Calculated properties

formula	symmetry	system	theory	remark	result
Zr2ZnAl	Amm2	(010) surface, 6.7 Å film	DFT-HSE06	-	density of states within about 0.2 eV of the Fermi level 0.608 states/eV per atom
monoclinic lanthanum nickel silicide (La3Ni4Si2)	C2/m, monoclinic	(010) slab, film 6.0 angstroms in thickness	r2SCAN+rVV10	-	density of states within about 0.2 eV of the Fermi level 0.907 states/eV per atom
orthorhombic Hf3Pt2PdZnIn2	Amm2, orthorhombic	-	r2SCAN+SOC	-	density of states within about 0.2 eV of the Fermi level 0.262 states/eV per atom
scandium copper phosphide (ScCu4P2)	-	film with its surfaces parallel to the (11-20) planes, about 8 Å thick, orientation given in the ordered crystal's axes, with gold in place of the outermost copper	DFT-r2SCAN	-	density of states within about 0.2 eV of the Fermi level 0.269 states/eV per atom
MgLaPt4Al2	R-3m	(11-20) surface, 8.6 Å film	DFT-PBEsol	-	density of states within about 0.2 eV of the Fermi level 0.447 states/eV per atom
tetragonal lanthanum ruthenium selenide (La5RuSe4)	I4/m, tetragonal	(100) slab, film 9.5 angstroms in thickness	DFT-r2SCAN	-	density of states within about 0.2 eV of the Fermi level 0.651 states/eV per atom
trigonal calcium yttrium copper germanide (CaYCu2Ge2)	P-3m1, trigonal	(11-20) slab, film 8.4 angstroms in thickness	HISS	-	density of states within about 0.2 eV of the Fermi level 0.351 states/eV per atom
Fe2Co3Pd3	P3m1	-	DFT-HSE06	-	density of states within about 0.2 eV of the Fermi level 0.314 states/eV per atom; spin polarisation near the Fermi level -30.40 %; largest spin moment on one atom 3.392 μB
trigonal PtNi2Cu3 intermetallic	P3m1, trigonal	(11-20) slab, film 7.8 angstroms in thickness	DFT-HSE06	-	density of states within about 0.2 eV of the Fermi level 0.266 states/eV per atom; spin polarisation near the Fermi level -10.35 %; largest spin moment on one atom 1.058 μB
ScTiCo2	-	(110) film, about 8 Å thick, with Mg for the outermost Sc	DFT-HSE06	-	density of states within about 0.2 eV of the Fermi level 0.562 states/eV per atom
tetragonal Y5Sn3 intermetallic	I4/mcm, tetragonal	(101) slab, film 8.1 angstroms in thickness	DFT-PBEsol	-	density of states within about 0.2 eV of the Fermi level 1.159 states/eV per atom
Zr4RuRh	P4/mmm	(101) surface, 6.2 Å film	optB88-vdW	-	density of states within about 0.2 eV of the Fermi level 0.900 states/eV per atom
Ti5WCo4	P4/mmm	(110) surface, 8.5 Å film	HISS	-	density of states within about 0.2 eV of the Fermi level 0.505 states/eV per atom
orthorhombic Ag2In intermetallic	Cmcm, orthorhombic	(001) slab, film 4.8 angstroms in thickness	DFT-PBEsol	doubtful	density of states within about 0.2 eV of the Fermi level 0.463 states/eV per atom
rhombohedral Mg4Ag3Sn intermetallic	R-3m, rhombohedral	-	HSEsol	-	density of states within about 0.2 eV of the Fermi level 0.252 states/eV per atom
ZrRh5Al4 intermetallic	-	film with its surfaces parallel to the (101) planes, about 9 Å thick, orientation given in the ordered crystal's axes, with indium in place of the outermost aluminum	optPBE-vdW	-	density of states within about 0.2 eV of the Fermi level 0.492 states/eV per atom
tetragonal Sr4Zn intermetallic	I4/m, tetragonal	-	DFT-PBEsol	-	density of states within about 0.2 eV of the Fermi level 1.219 states/eV per atom
Sc4Ga2O	-	(100) film, about 8 Å thick (on the ordered crystal's own axes), with Y for the outermost Sc	HISS	-	density of states within about 0.2 eV of the Fermi level 0.425 states/eV per atom
rhombohedral CaPdZnGa intermetallic	R3m, rhombohedral	(11-20) slab, film 8.7 angstroms in thickness	DFT-HSE06	-	density of states within about 0.2 eV of the Fermi level 0.410 states/eV per atom
trigonal Ta3W4Mo2 intermetallic	P-3m1, trigonal	(0001) slab, film 16.5 angstroms in thickness	vdW-DF-C09	-	density of states within about 0.2 eV of the Fermi level 0.650 states/eV per atom
tetragonal Hf5Ru4Ni intermetallic	P4/mmm, tetragonal	-	WC	-	density of states within about 0.2 eV of the Fermi level 0.608 states/eV per atom
BaPd2P4	I4/mmm	(100) surface, 10.2 Å film	DFT-r2SCAN	-	density of states within about 0.2 eV of the Fermi level 0.196 states/eV per atom
tetragonal Nb2W intermetallic	I4/mmm, tetragonal	(001) slab, film 14.6 angstroms in thickness	r2SCAN+SOC	-	density of states within about 0.2 eV of the Fermi level 0.964 states/eV per atom
tetragonal Ta3Pt4 intermetallic	I4/mmm, tetragonal	(110) slab, film 11.9 angstroms in thickness	DFT-PBEsol	-	density of states within about 0.2 eV of the Fermi level 0.535 states/eV per atom